Crystal	System	Method	Remark	Result
amorphous InGaZnO_x (In/Ga/Zn molar ratio 1/2/1)	O atom (neighbours Ga at 1.82 Å (which has 4 O), Zn at 1.99 Å (4 O), In at 2.16 Å (4 O); 3.06 Å from the defect) at an O vacancy (charge +1; the missing O was bonded to 1 In and 2 Ga; nearest metals Ga at 1.7 Å, In at 1.8 Å, Ga at 2.8 Å, Zn at 3.3 Å and Ga at 3.4 Å)	r2SCAN meta-GGA	a learned potential made the glass; this form is never the stable one in HSE06	site-projected s spin magnetisation (PAW sphere) 0.005 electrons; p spin population ρ<sub>p</sub> inside the atom's PAW sphere 0.075 electrons
amorphous InGaZnO<sub>4</sub>	Ga atom (neighbours O at 1.84, 1.84 and 1.85 Å; nearest metal Ga at 2.98 Å; 1.76 Å from the defect) with the most spin in its sphere at an O vacancy (charge +1; the missing O was bonded to 2 Ga and 1 Zn; nearest metals Ga at 1.8 Å, Ga at 1.8 Å, Zn at 2.4 Å, Ga at 3.9 Å and In at 3.9 Å)	r2SCAN meta-GGA	a learned potential made the glass; this form is never the stable one in HSE06	site-projected s spin magnetisation (PAW sphere) 0.045 electrons; p spin population ρ<sub>p</sub> inside the atom's PAW sphere 0.076 electrons; d contribution to the atomic spin moment inside the PAW sphere 0.012 electrons
amorphous InGaZnO_x (In/Ga/Zn molar ratio 1/4/1)	Ga atom (neighbours O at 1.87, 1.95, 1.97, 1.97, 2.11 and 2.29 Å; nearest metal Ga at 2.89 Å; 4.45 Å from the defect) at an O vacancy (charge +1; the missing O was bonded to 1 In and 1 Ga; nearest metals Ga at 1.9 Å, In at 1.9 Å, Ga at 2.7 Å, Zn at 3.0 Å and Ga at 3.6 Å)	LAK on r2SCAN geometries	a learned potential made the glass; this form is never the stable one in HSE06	site-projected s spin magnetisation (PAW sphere) 0.002 electrons; p spin population ρ<sub>p</sub> inside the atom's PAW sphere 0.002 electrons; d contribution to the atomic spin moment inside the PAW sphere 0.001 electrons
amorphous InGaZnO_x (In/Ga/Zn molar ratio 1/1/4)	Zn atom (neighbours O at 1.97, 2.02, 2.03, 2.22 and 2.35 Å; H at 1.88 Å; nearest metal Zn at 2.99 Å; 1.88 Å from the defect) at interstitial H (charge 0; as H on metal; nearest metals Zn at 1.8 Å, Zn at 1.9 Å, Zn at 2.9 Å, Zn at 2.9 Å and Ga at 3.2 Å)	HSE06 on r2SCAN geometries	a learned potential made the glass; this form is never the stable one in HSE06	site-projected s spin magnetisation (PAW sphere) -0.009 electrons; p spin population ρ<sub>p</sub> inside the atom's PAW sphere -0.003 electrons; d contribution to the atomic spin moment inside the PAW sphere 0.038 electrons
non-crystalline In-Ga oxide of metal composition In:Ga = 1:1	Ga atom (neighbours O at 1.80, 1.85 and 1.86 Å; nearest metal In at 2.95 Å; 1.65 Å from the defect) with the most spin in its sphere at an O vacancy (charge +1; the missing O was bonded to 2 In and 1 Ga; nearest metals Ga at 1.7 Å, In at 1.9 Å, In at 2.7 Å, Ga at 3.1 Å and Ga at 3.2 Å)	r2SCAN meta-GGA	a learned potential made the glass; this form is never the stable one in HSE06	site-projected s spin magnetisation (PAW sphere) 0.069 electrons; p spin population ρ<sub>p</sub> inside the atom's PAW sphere 0.093 electrons; d contribution to the atomic spin moment inside the PAW sphere 0.010 electrons
non-crystalline Ga-Zn oxide of metal composition Ga:Zn = 1:2	H atom (neighbours Zn at 1.66 Å (which has 3 O), Zn at 1.70 Å (3 O); nearest O at 2.62 and 2.67 Å) at an O vacancy holding one H (charge 0; as H on metal; the missing O was bonded to 4 Zn; nearest metals Zn at 1.7 Å, Zn at 2.0 Å, Zn at 2.3 Å, Zn at 2.7 Å and Zn at 3.2 Å)	HSE06 on r2SCAN geometries	a learned potential made the glass; it may ionize in a larger cell; this form is never the stable one in HSE06	site-projected s spin magnetisation (PAW sphere) 0.001 electrons
non-crystalline In-Zn oxide of metal composition In:Zn = 1:5	Zn atom (neighbours O at 1.90, 1.95 and 2.09 Å; nearest metal Zn at 2.66 Å; 1.29 Å from the defect) with the most spin in its sphere at an O vacancy (charge +1; the missing O was bonded to 1 In and 3 Zn; nearest metals Zn at 1.3 Å, Zn at 1.7 Å, Zn at 2.3 Å, In at 2.6 Å and Zn at 3.3 Å)	LAK on r2SCAN geometries	a learned potential made the glass; it may ionize in a larger cell; this form is never the stable one in HSE06	site-projected s spin magnetisation (PAW sphere) 0.061 electrons; p spin population ρ<sub>p</sub> inside the atom's PAW sphere 0.055 electrons; d contribution to the atomic spin moment inside the PAW sphere 0.004 electrons
amorphous InGaZnO_x (In/Ga/Zn molar ratio 1/3/6)	Ga atom (neighbours O at 1.81, 1.82 and 1.93 Å; nearest metal Ga at 2.65 Å; 1.89 Å from the defect) with the most spin in its sphere at an O vacancy holding one H (charge 0; as H on metal; the missing O was bonded to 1 In, 2 Ga and 1 Zn; nearest metals Ga at 1.7 Å, Ga at 1.9 Å, Zn at 1.9 Å, In at 2.6 Å and Ga at 3.2 Å)	r2SCAN meta-GGA	a learned potential made the glass; this form is never the stable one in HSE06	site-projected s spin magnetisation (PAW sphere) 0.054 electrons; p spin population ρ<sub>p</sub> inside the atom's PAW sphere 0.084 electrons; d contribution to the atomic spin moment inside the PAW sphere 0.014 electrons
non-crystalline In-Zn oxide of metal composition In:Zn = 1:1	O atom (neighbours Zn at 1.98 Å (which has 4 O), In at 2.18 Å (6 O), In at 2.19 Å (5 O), Zn at 2.29 Å (4 O); 2.3 Å from the defect) at interstitial H (charge 0; as H on metal; nearest metals Zn at 1.7 Å, Zn at 1.8 Å, In at 3.0 Å, In at 3.1 Å and Zn at 3.2 Å)	HSE06 on r2SCAN geometries	a learned potential made the glass; the structure isn't a minimum in HSE06; this form is never the stable one in HSE06	site-projected s spin magnetisation (PAW sphere) 0.004 electrons; p spin population ρ<sub>p</sub> inside the atom's PAW sphere 0.129 electrons
non-crystalline In-Ga oxide of metal composition In:Ga = 2:1	In atom (neighbours O at 2.06, 2.10, 2.13, 2.19 and 2.33 Å; nearest metal Ga at 3.03 Å; 4.63 Å from the defect) at an O vacancy (charge +1; the missing O was bonded to 1 In and 2 Ga; nearest metals Ga at 2.0 Å, In at 2.1 Å, Ga at 2.6 Å, Ga at 2.9 Å and In at 3.6 Å)	r2SCAN meta-GGA	a learned potential made the glass; the structure isn't a minimum in HSE06; it may ionize in a larger cell; this form is never the stable one in HSE06	site-projected s spin magnetisation (PAW sphere) 0.006 electrons; p spin population ρ<sub>p</sub> inside the atom's PAW sphere 0.001 electrons; d contribution to the atomic spin moment inside the PAW sphere 0.000 electrons
amorphous Ga-Zn oxide (Ga:Zn = 2:1)	Ga atom (neighbours O at 1.85, 1.88, 1.89 and 1.96 Å; H at 1.88 and 2.13 Å; nearest metal Ga at 2.98 Å; 1.88 Å from the defect) at an O vacancy holding two H (charge +1; as two H on metals; the missing O was bonded to 2 Ga and 1 Zn; nearest metals Zn at 1.8 Å, Ga at 1.9 Å, Ga at 2.2 Å, Ga at 3.0 Å and Ga at 3.3 Å)	LAK on r2SCAN geometries	a learned potential made the glass; the structure isn't a minimum in HSE06; this form is never the stable one in HSE06	site-projected s spin magnetisation (PAW sphere) -0.002 electrons; p spin population ρ<sub>p</sub> inside the atom's PAW sphere 0.002 electrons; d contribution to the atomic spin moment inside the PAW sphere 0.012 electrons
non-crystalline Ga-Zn oxide of metal composition Ga:Zn = 5:1	Zn atom (neighbours O at 1.91, 1.91, 1.95 and 2.48 Å; nearest metal Ga at 3.02 Å; 4.51 Å from the defect) at an O vacancy (charge +1; the missing O was bonded to 3 Ga; nearest metals Ga at 1.7 Å, Ga at 1.8 Å, Ga at 2.3 Å, Ga at 3.4 Å and Ga at 3.4 Å)	HSE06 on r2SCAN geometries	a learned potential made the glass; this form is never the stable one in HSE06	site-projected s spin magnetisation (PAW sphere) 0.003 electrons; p spin population ρ<sub>p</sub> inside the atom's PAW sphere 0.002 electrons; d contribution to the atomic spin moment inside the PAW sphere 0.002 electrons
non-crystalline In-Zn oxide of metal composition In:Zn = 1:2	Zn atom (neighbours O at 1.88, 1.90 and 1.97 Å; H at 1.66 Å; nearest metal Zn at 2.77 Å; 1.66 Å from the defect) at interstitial H (charge 0; as H on metal; nearest metals Zn at 1.7 Å, In at 2.2 Å, Zn at 2.3 Å, Zn at 2.7 Å and In at 3.2 Å)	LAK on r2SCAN geometries	a learned potential made the glass; the structure isn't a minimum in HSE06; this form is never the stable one in HSE06	site-projected s spin magnetisation (PAW sphere) -0.012 electrons; p spin population ρ<sub>p</sub> inside the atom's PAW sphere 0.022 electrons; d contribution to the atomic spin moment inside the PAW sphere 0.075 electrons
amorphous In-Ga-Zn oxide (In:Ga:Zn = 4:2:3)	In atom (neighbours O at 2.13, 2.15, 2.16, 2.18, 2.37 and 2.39 Å; nearest metal Zn at 3.19 Å; 4.53 Å from the defect) at interstitial H (charge 0; as H on metal; nearest metals Zn at 1.8 Å, In at 2.0 Å, Zn at 3.1 Å, In at 3.1 Å and Zn at 3.1 Å)	HSE06 on r2SCAN geometries	a learned potential made the glass; the structure isn't a minimum in HSE06; this form is never the stable one in HSE06	site-projected s spin magnetisation (PAW sphere) -0.004 electrons; p spin population ρ<sub>p</sub> inside the atom's PAW sphere -0.001 electrons; d contribution to the atomic spin moment inside the PAW sphere 0.003 electrons
amorphous In-Ga-Zn oxide (In:Ga:Zn = 2:1:2)	Ga atom (neighbours O at 1.88, 1.91 and 1.94 Å; nearest metal In at 2.99 Å; 1.81 Å from the defect) with the most spin in its sphere at an O vacancy holding one H (charge 0; as H on metal; the missing O was bonded to 3 In and 1 Ga; nearest metals Ga at 1.8 Å, In at 2.4 Å, In at 2.5 Å, In at 2.6 Å and Ga at 3.4 Å)	HSE06 on r2SCAN geometries	a learned potential made the glass; it may ionize in a larger cell; this form is never the stable one in HSE06	site-projected s spin magnetisation (PAW sphere) 0.189 electrons; p spin population ρ<sub>p</sub> inside the atom's PAW sphere 0.131 electrons; d contribution to the atomic spin moment inside the PAW sphere 0.000 electrons
non-crystalline In-Zn oxide of metal composition In:Zn = 1:3	Zn atom (neighbours O at 1.95, 1.98 and 2.01 Å; H at 1.78 and 1.86 Å; nearest metal Zn at 2.94 Å; 1.78 Å from the defect) at an O vacancy holding two H (charge +1; as two H on metals; the missing O was bonded to 1 In and 3 Zn; nearest metals Zn at 1.9 Å, Zn at 2.1 Å, Zn at 2.2 Å, In at 2.4 Å and Zn at 3.0 Å)	r2SCAN meta-GGA	a learned potential made the glass; the structure isn't a minimum in HSE06; this form is never the stable one in HSE06	site-projected s spin magnetisation (PAW sphere) -0.007 electrons; p spin population ρ<sub>p</sub> inside the atom's PAW sphere -0.007 electrons; d contribution to the atomic spin moment inside the PAW sphere 0.063 electrons
amorphous InGaZnO_x (In/Ga/Zn molar ratio 3/1/2)	O atom (neighbours Zn at 1.96 Å (which has 5 O), In at 2.19 Å (5 O), In at 2.22 Å (6 O), In at 2.41 Å (5 O); 2.69 Å from the defect) at interstitial H (charge 0; as H on metal; nearest metals In at 2.4 Å, Zn at 2.7 Å, Zn at 2.8 Å, Zn at 3.0 Å and In at 3.1 Å)	LAK on r2SCAN geometries	a learned potential made the glass; the structure isn't a minimum in HSE06; this form is never the stable one in HSE06	site-projected s spin magnetisation (PAW sphere) 0.001 electrons; p spin population ρ<sub>p</sub> inside the atom's PAW sphere 0.050 electrons
amorphous Ga-Zn oxide (Ga:Zn = 1:5)	Zn atom (neighbours O at 1.93, 1.94 and 2.04 Å; nearest metal Zn at 2.71 Å; 1.97 Å from the defect) at an O vacancy (charge +1; the missing O was bonded to 4 Zn; nearest metals Zn at 1.8 Å, Zn at 2.0 Å, Zn at 2.2 Å, Zn at 2.7 Å and Zn at 3.6 Å)	r2SCAN meta-GGA	a learned potential made the glass; this form is never the stable one in HSE06	site-projected s spin magnetisation (PAW sphere) 0.040 electrons; p spin population ρ<sub>p</sub> inside the atom's PAW sphere 0.049 electrons; d contribution to the atomic spin moment inside the PAW sphere 0.009 electrons
amorphous InGaZnO_x (In/Ga/Zn molar ratio 5/1/6)	O atom (neighbours In at 2.05 Å (which has 3 O), In at 2.10 Å (6 O), In at 2.19 Å (6 O); 3.58 Å from the defect) at an O vacancy holding one H (charge 0; as H on metal; the missing O was bonded to 2 In and 2 Zn; nearest metals In at 2.0 Å, Zn at 2.0 Å, In at 2.2 Å, Zn at 2.7 Å and Ga at 3.6 Å)	r2SCAN meta-GGA	a learned potential made the glass; this form is never the stable one in HSE06	site-projected s spin magnetisation (PAW sphere) 0.004 electrons; p spin population ρ<sub>p</sub> inside the atom's PAW sphere 0.067 electrons
amorphous InGaZnO_x (In/Ga/Zn molar ratio 1/1/2)	In atom (neighbours O at 2.06, 2.08, 2.19 and 2.43 Å; nearest metal Zn at 3.11 Å; 2.04 Å from the defect) with the most spin in its sphere at an O vacancy (charge +1; the missing O was bonded to 1 In and 2 Zn; nearest metals Zn at 1.9 Å, In at 2.0 Å, Zn at 2.4 Å, Zn at 2.8 Å and In at 3.4 Å)	LAK on r2SCAN geometries	a learned potential made the glass; this form is never the stable one in HSE06	site-projected s spin magnetisation (PAW sphere) 0.091 electrons; p spin population ρ<sub>p</sub> inside the atom's PAW sphere 0.074 electrons; d contribution to the atomic spin moment inside the PAW sphere 0.003 electrons
amorphous InGaZnO_x (In/Ga/Zn molar ratio 1/3/2)	O atom (neighbours Ga at 1.81 Å (which has 4 O), Ga at 1.82 Å (3 O); 3.04 Å from the defect) at an O vacancy holding one H (charge 0; as H on metal; the missing O was bonded to 1 Ga and 3 Zn; nearest metals Zn at 1.4 Å, Ga at 1.8 Å, Ga at 3.2 Å, Zn at 3.4 Å and Ga at 3.6 Å)	HSE06 on r2SCAN geometries	a learned potential made the glass; this form is never the stable one in HSE06	site-projected s spin magnetisation (PAW sphere) 0.002 electrons; p spin population ρ<sub>p</sub> inside the atom's PAW sphere 0.048 electrons
amorphous In-Ga-Zn oxide (In:Ga:Zn = 2:1:3)	Zn atom (neighbours O at 1.86, 1.86 and 1.98 Å; nearest metal Zn at 3.01 Å; 2.18 Å from the defect) at an O vacancy (charge +1; the missing O was bonded to 2 In, 1 Ga and 1 Zn; nearest metals In at 1.9 Å, Zn at 2.2 Å, Ga at 2.3 Å, In at 2.8 Å and Zn at 3.7 Å)	r2SCAN meta-GGA	a learned potential made the glass; this form is never the stable one in HSE06	site-projected s spin magnetisation (PAW sphere) 0.001 electrons; p spin population ρ<sub>p</sub> inside the atom's PAW sphere 0.011 electrons; d contribution to the atomic spin moment inside the PAW sphere 0.015 electrons
non-crystalline Ga-Zn oxide of metal composition Ga:Zn = 1:1	O atom (neighbours Ga at 1.83 Å (which has 4 O), Ga at 1.86 Å (4 O), Zn at 2.06 Å (4 O); 2.62 Å from the defect) at interstitial H (charge 0; as H on metal; nearest metals Zn at 1.7 Å, Zn at 2.0 Å, Ga at 3.0 Å, Ga at 3.1 Å and Ga at 3.1 Å)	r2SCAN meta-GGA	a learned potential made the glass; this form is never the stable one in HSE06	site-projected s spin magnetisation (PAW sphere) 0.004 electrons; p spin population ρ<sub>p</sub> inside the atom's PAW sphere 0.081 electrons
amorphous In-Ga-Zn oxide (In:Ga:Zn = 2:1:1)	In atom (neighbours O at 2.02, 2.07, 2.10 and 2.56 Å; nearest metal Zn at 2.97 Å; 1.99 Å from the defect) with the most spin in its sphere at an O vacancy (charge +1; the missing O was bonded to 3 In and 1 Zn; nearest metals Zn at 1.9 Å, In at 2.0 Å, In at 2.4 Å, In at 2.7 Å and Zn at 3.5 Å)	r2SCAN meta-GGA	a learned potential made the glass; this form is never the stable one in HSE06	site-projected s spin magnetisation (PAW sphere) 0.069 electrons; p spin population ρ<sub>p</sub> inside the atom's PAW sphere 0.076 electrons; d contribution to the atomic spin moment inside the PAW sphere 0.007 electrons